{"formula": "elementary step CHC* + * → C2* + H* on Mo(111)", "xc": "rev-vdW-DF2", "C-H distance in the transition state (breaking bond) [Å]": 1.50, "magnitude of the transition state's imaginary frequency (rigid slab) [cm-1]": 1012, "net Bader charge on the adsorbate in the transition state [e]": -1.73, "zero-point correction to the forward barrier [eV]": -0.11}
{"formula": "Cu (111), bare", "case": "reaction HfCp2Cl2 → Hf(C5H5)Cl2* + C5H5* (HfCp2Cl2 = dichlorobis(cyclopentadienyl)hafnium), 0.88 nm² periodic slab model", "xc": "r2SCAN+rVV10", "remark": "crowded by its periodic images; the saddle covers only part of the step", "Hf-C distance at the transition state (a bond that the reaction breaks, shortest of 5) [Å]": 2.76, "Hf-C distance at the transition state (a bond that the reaction breaks, longest of 5) [Å]": 4.76, "lower bound on the transition state's imaginary frequency [cm-1]": 39}
{"formula": "non-crystalline In–Ga–Zn oxide with [In]:[Ga]:[Zn] = 2:1:1", "case": "H atom (neighbours Zn at 1.72 Å (which has 3 O), In at 1.80 Å (4 O); nearest O at 2.48 and 2.63 Å) at an O vacancy holding two H (charge +2; as one H on metal and a hydroxyl; the missing O was bonded to 1 In, 1 Ga and 2 Zn; nearest metals In at 1.8 Å, Zn at 2.0 Å, Zn at 2.2 Å, Ga at 2.4 Å and Zn at 3.6 Å)", "xc": "DFT-r2SCAN", "remark": "such values missed their lab check, which had only other elements; a learned potential made the glass", "quadrupole coupling C_Q of ²H [MHz]": 0.084, "field-gradient asymmetry η": 0.07}
{"formula": "HfCo2Si2", "sg": "I4/mmm", "xc": "r2SCAN with spin–orbit coupling", "remark": "not checked against measurements", "electron-phonon coupling constant λ": 0.223, "transport electron-phonon coupling constant λ_tr (along a)": 0.250, "transport electron-phonon coupling constant λ_tr (along c)": 0.231, "logarithmic average phonon energy ω_log [meV]": 21.5}
{"formula": "bare (0001)-oriented ruthenium surface", "case": "surface Ru atom (bonded to H and 9 Ru; level with the adsorbate-free surface's top heavy atom) beside reacted EtI (split into C2H5 (on Ru) and I (on Ru)), adsorption density 0.99 nm⁻²", "xc": "r2SCAN ΔSCF on r2SCAN+rVV10 geometries", "remark": "its lab check passed, but had no case like this; other products may be lower", "core-level Ru 3d5/2 binding energy (from the Fermi level, calibrated to one measured line) [eV]": 279.65, "core-level Ru 3d5/2 binding-energy shift (relative to the substrate's own line) [eV]": -0.34, "initial-state part of the Ru 3d5/2 shift (relative to the substrate's own line) [eV]": -0.29, "final-state (screening) part of the Ru 3d5/2 shift (relative to the substrate's own line) [eV]": -0.05}
{"formula": "model native oxide of Mo: a-MoO3, 4.1 OH nm⁻²", "case": "tricarbonyl(trimethylenemethane)ruthenium adsorbed on a full inhibitor layer of (dimethylamino)trimethylsilane (bound by SiMe3(NMe2) + H* → SiC3H9* + C2H7N; 2.7 per nm²), 1.46 nm² periodic slab, gas held at 10 Pa", "xc": "transition-state theory on optB88-vdW//r2SCAN+rVV10", "remark": "not checked against measurements; one patch of a glass that a learned potential made; with estimated vibrations", "log10 of the equilibrium fractional coverage by the intact molecule, ignoring reactions (250 °C)": -7.9}
{"formula": "transition state in the aqueous oxidation of the Si-Si bond of SiH3-SiH3 (a cluster model of silicon) by H2SO5", "case": "3 further explicit waters, etchant at 1 mol/L, its parts already together, one-step oxidation; at this point: 2 Si-O bonds form, Si-Si breaks, O-O breaks and 2 H transfers", "xc": "ωB97M-V/SMD//B3LYP-D4", "Si-Si Wiberg bond order (bond to the leaving group)": 0.77, "intrinsic atomic orbital charge on the central Si [e]": 0.55, "intrinsic atomic orbital charge on the leaving Si [e]": 0.41, "Si-O Wiberg bond order (forming bond)": 0.30}
{"formula": "cubic AlAu2Zr3", "sg": "No. 227", "case": "r²SCAN geometry", "xc": "r2SCAN with spin–orbit coupling + Boltzmann transport with a constant relaxation time", "remark": "the same calculation in r2SCAN missed its lab check on Hall coefficients for a constant mean free path", "ordinary weak-field Hall coefficient at 295 K (negative if electron-like) [×10⁻¹⁰ m³/C]": 16.8}
{"formula": "amorphous SiO2 with 4.1 OH/nm²", "case": "reaction [C5H7O2]* + MoO2Cl2 → Cl* + [C5H7O2]MoO2Cl* at a full inhibitor layer of acetylacetone (enol) (bound by Hacac → C5H7O2* + H*; 0.7 per nm²), 1.45 nm² periodic slab, gas held at 10 Pa", "xc": "transition-state theory on optB88-vdW//r2SCAN+rVV10", "remark": "not checked against measurements; one patch of a glass that a learned potential made; the slab has a lower form; with estimated vibrations", "log10 of the rate constant of the reaction from the adsorbed state in s⁻¹ (400 °C)": 1.0}
{"formula": "bare Ru(0001) versus dried amorphous SiO2, with strained, exposed Si and 1.4 free OH per nm²", "case": "initial uptake of tricarbonyl(trimethylenemethane)ruthenium after the inhibitor aniline (100 Pa; a full layer wherever it stays), precursor pressure at the surface 10 Pa", "xc": "transition-state theory on r2SCAN+rVV10 (no better than guessing on published processes)", "remark": "this method missed its lab check on sticking probabilities; first steps on ideal surfaces, not a film's selectivity; one patch of a glass that a learned potential made; the limits are for a further step that takes 1 s or no time; the slab has a lower form; this approach missed its lab check on selectivity; uptake on Ru(0001) may be too high; uptake on dried SiO2 may be too high", "lower limit of log10 of the uptake rate on Ru(0001) over that on dried SiO2 (250 °C)": 10.5, "lower limit of log10 of the uptake rate on Ru(0001) over that on dried SiO2 (350 °C)": 7.2, "upper limit of log10 of the uptake rate on Ru(0001) over that on dried SiO2 (250 °C)": 12.9, "upper limit of log10 of the uptake rate on Ru(0001) over that on dried SiO2 (350 °C)": 11.8}
{"formula": "amorphous In-Ga-Zn oxide (In:Ga:Zn = 10:1:1)", "case": "O atom (bonded to 3 In at 2.07 to 2.18 Å), defect-free, quenched sample 1", "xc": "r2SCAN with semicore states", "remark": "such values missed their lab check; a learned potential made the glass", "quadrupole coupling C_Q of ¹⁷O [MHz]": 5.54}
{"formula": "Ge on Sn's site in free-standing monolayer 1T-SnS2", "xc": "r2SCAN+rVV10", "remark": "the carrier is lower when delocalised; one charge is never the lowest in HSE06 (negative U); such values missed their lab check", "transition level above valence band (+2/+1) [eV]": 0.15, "transition level below conduction band (+2/+1) [eV]": 1.81, "transition level relative to the vacuum level (+2/+1) [eV]": -6.97, "transition level above valence band (+1/0) [eV]": -0.40, "transition level below conduction band (+1/0) [eV]": 2.35, "transition level relative to the vacuum level (+1/0) [eV]": -7.51}